Simulation summary

* polar o-phase (Pca21) HfO2 (110) film with 3 layers of metal ions and vacuum on both sides, uncapped clean surfaces, c-axis polar: r2SCAN+rVV10 (remark: not checked against measurements; it may have no barrier to the lower form; only metastable) bond length averaged over cation layer 1 as counted from each of the two surfaces 2.046 Å, bond length averaged over cation layer 2 as counted from each of the two surfaces 2.133 Å